Calculated properties

The (11-20) surface of Ba2SnTe3 [P-3m1] (9.5 Å film) was studied in HISS+SOC, where its calculated band gap equals 2.03 eV. a (1 0 1)-oriented scheelite-type calcium molybdate surface [I41/a, tetragonal] (9.5 Å film) was studied in DFT-r2SCAN, where its surface energy equals 0.68 J/m2. a (1 1 0)-oriented intermetallic TiNiAg surface [I4mm, tetragonal] (11.2 Å film) was studied in DFT-HSE06 (remark: doubtful: it includes the strain energy of another functional's geometry), where its surface energy equals 1.72 J/m2. Within DFT-PBEsol, a Mo dopant on a Te site in alpha-tellurium dioxide [P41212, tetragonal] (25% Mo) is found to have a calculated gap between filled and empty levels of 0.000 eV.